Calculated properties

Compound  Symmetry  System  Method  Remark  Result
wurtzite ZnO  P63mc  vacancy of O next to a vacancy of O, charge +2, atom: O with 4 Zn at 1.89 to 2.03 Å, 3.2 Å from the defect  HSE06 ΔSCF on r2SCAN geometries  such values missed their lab check  O 1s core-electron binding energy shift (ΔCEBE) relative to the pristine lattice 0.93 eV
amorphous InGaZnO₄ (a-InGaZnO₄)  -  O atom (of a hydroxyl; neighbours Ga at 1.95 Å (which has 4 O), Ga at 2.07 Å (5 O), In at 2.53 Å (6 O); H at 0.981 Å; 0.98 Å from the defect) at interstitial H (charge -1; as a hydroxyl; nearest metals Ga at 2.5 Å, Ga at 2.5 Å, Zn at 2.6 Å, Zn at 3.0 Å and In at 3.3 Å)  HSE06 ΔSCF on r2SCAN geometries  a learned potential made the glass; it may ionize in a larger cell; metals trap two of the electrons, and in HSE06 such forms are almost never as stable as charge +1; includes a lasting rearrangement of the glass; without the cell's charged background, about 0.2 eV higher per unit of positive charge  O 1s XPS binding energy shift vs. the mean over O atoms in the defect-free film 1.54 eV
α-cristobalite SiO2(101) with 4.9 single silanols per nm²  -  O atom (in a molecule with no bond to the surface; bonded to C and Si; accepting an H bond from O; one of 3 alike) of intact adsorbed SiPh(OMe)3, coverage 0.61 per nm²  r2SCAN ΔSCF on r2SCAN+rVV10 geometries  not checked against measurements  core-level O 1s binding-energy shift (relative to O bonded to C and Si in gaseous SiPh(OMe)3) 0.76 eV; initial-state part of the O 1s shift (relative to O bonded to C and Si in gaseous SiPh(OMe)3) 1.57 eV; final-state (screening) part of the O 1s shift (relative to O bonded to C and Si in gaseous SiPh(OMe)3) -0.81 eV